First-principles data

gaseous GeF(dmamp)⁺, doublet, cation of: (1-dimethylamino-2-methyl-2-propoxo)fluorogermanium / ωB97X-D3(BJ) / Ge-F distance: 1.719 Å / Ge-O distance: 1.753 Å / Ge-N distance: 2.027 Å / F-Ge-N angle: 104 degrees / F-Ge-O angle: 111 degrees / N-Ge-O angle: 92 degrees
gaseous GeF⁺, singlet, cation of: fluorogermylidyne radical / ωB97X-D3(BJ) / Ge-F distance: 1.678 Å
gaseous GeF(NH2)3, name: triaminofluorogermane / ωB97X-D3(BJ) / Ge-F distance: 1.759 Å / Ge-N distance (center to ligand): 1.812 Å / F-Ge-N angle: 108 degrees / N-Ge-N angle: 111 degrees
second intermediate in the aqueous cleavage of the Ge-F bond of [GeF4-F]⁻ by water, 3 further explicit waters, in pure water, associative path; at this point: adduct / B3LYP-D4/C-PCM / Ge-F distance (bond to the leaving group): 1.861 Å / Ge-O distance (new bond): 1.884 Å / angle between the new bond and the bond to the leaving group: 91 degrees